rhombohedral Sb2Te3 (space group R-3m), orbitals: Sb Te by r²SCAN+D4 => relative Sb-p weight at the conduction band edge of the isolated layer 64 %, monolayer CBM Te(s) fraction 19 %, relative Te-p weight at the conduction band edge of the isolated layer 11 %